Simulation summary

Formula  Functional  Breaking Ru-C bond distance at the TS [Å]  Modulus of the imaginary harmonic frequency of the transition structure on a rigid slab [cm-1]  q_ads(TS), net Bader charge [e]  ZPE(TS) − ZPE(reactant state) [eV]
RuCl2(CO)* dissociation into RuCl2* and CO* on Ru(0001)  rev-vdW-DF2  2.41  120  -0.75  0.01